First-principles data

Within HSE, a fluorine–nitrogen defect pair (F_O–N_O) in monoclinic zirconia (charge -1, spin 1/2, on the O site with 4 Zr at a mean 2.21 Å and the O site with 3 Zr at a mean 2.09 Å, about C1 symmetry, nucleus: Zr with 7 O at 2.06 to 2.30 Å, 5.7 Å from the atom with the most spin) (remark: hardly checked against measurements for such a metal; much of the isotropic part may be the PAW potential's error; the isotropic part is numerically unsure by about 3 MHz; the orbital term is left out, and may be large; the isotropic part lacks core polarization) is found to have an isotropic ⁹¹Zr hyperfine coupling a of -7.37 MHz. Within r2SCAN on HSE06 geometries, F on O's site next to N on O's site in ZrSiO4 (I41/amd) (charge -1, spin 1/2, about Cs symmetry, nucleus: Zr with 7 O at 2.15 to 2.32 Å and 1 F at 2.26 Å, with the most spin) (remark: hardly checked against measurements for such a metal; this charge is never the stable one; much of the isotropic part may be the PAW potential's error; the isotropic part is numerically unsure by about 3 MHz; the orbital term is left out, and may be large; the isotropic part lacks core polarization; in a test radical the isotropic part was over 25% off the all-electron value) is found to have an isotropic ⁹¹Zr hyperfine coupling a of 175 MHz.